PW91 run on HfTe2 (P-3m1), sheet, 3 layers finished: density of states within about 0.2 eV of the Fermi level = 0.285 states/eV per atom